Computed values

In2AlNAs2 (P3m1) by mBEEF (remark: doubtful: it includes the strain energy of another functional's geometry) => formation energy -0.16 eV atom⁻¹
BaMg4Ga2Sn (P4/mmm) by HSE06 hybrid DFT => formation energy -0.32 eV atom⁻¹
TiSn3S3Se5 (P3m1), +0.8% uniaxial strain along [1-100] by PET-MAD-S 1.6+D3(BJ) (machine-learned potential) => ΔE vs. the undeformed cell 0.480 meV per atom, uniaxial tensile stress (negative in compression) 0.834 GPa
TiCo2Ge (Fm-3m), +2% biaxial strain in the (110) plane, other dimensions held by mTASK (remark: doubtful) => N(E) within ~0.2 eV of EF 0.171 states/eV per atom, average Fermi velocity 4.967 10⁵ m/s, spin polarization near the Fermi level 98.42 %, maximum local spin moment 1.379 μ_B
BeCdGe2P4 (I-4) by DFT (PBEsol) => formation energy -0.15 eV atom⁻¹
LuZr2NbO8 (I-4) by DFT-LDA (remark: doubtful: it includes the strain energy of another functional's geometry) => formation energy -3.63 eV atom⁻¹
Nb8Ag (I4/mmm), +1% biaxial strain in the (001) plane, other dimensions held by r2SCAN meta-GGA (remark: without LO-TO splitting) => highest optical phonon frequency at Γ 220 cm⁻¹
PbSbO2I (P21/m) by r2SCAN+rVV10 => formation energy -1.32 eV atom⁻¹
YScGa2O4Se2 (I4mm) by GW (G0W0 from HSE06) => calculated bandgap energy 3.01 eV
Hf4ZnCu (P4/mmm) by r2SCAN meta-GGA => mean atomic volume 19.0 Å³ per atom
YGe2NbO8 (I-4m2) by DFT (PBEsol) => compression modulus 192 GPa
RbKMgH4 (I4mm), at 20 GPa by r2SCAN+D3(BJ) => mean atomic volume 11.0 Å³ per atom
Ca6SSe5 (C2/m) by r2SCAN+D4 (remark: doubtful) => average electron effective mass 0.40 m_e
TaMnCoAl (F-43m), at 4.5 GPa by GW (G0W0 from HSE06) => calculated bandgap energy 0.72 eV
MgCd2ZnSO3 (Pm), -0.8% uniaxial strain along [010] by r2SCAN meta-GGA => ΔE vs. the undeformed cell 0.266 meV per atom, uniaxial tensile stress (negative in compression) -0.683 GPa
GeSn2Se6 (C2/m) by rVV10 => mean atomic volume 25.8 Å³ per atom